Simulation summary

According to DFT-r2SCAN, CaAuZn in No. 44 has a resistivity × MFP, worst axis of 21.3 ×10⁻¹⁶ Ω m².